{"compound": "monoclinic HfO2", "space_group": "P21/c", "system": "Re on Hf's site, charge +2, spin 1/2, about C1 symmetry, nucleus: Hf with 7 O at 2.03 to 2.24 Å, 3.43 Å from the atom with the most spin", "method": "r2SCAN on HSE06 geometries", "remark": "hardly checked against measurements for such a metal; the isotropic part lacks core polarization", "¹⁷⁷Hf Fermi contact hyperfine interaction [MHz]": 25.0, "¹⁷⁷Hf anisotropic hyperfine parameter b (A∥ = a + 2b) [MHz]": 1.60}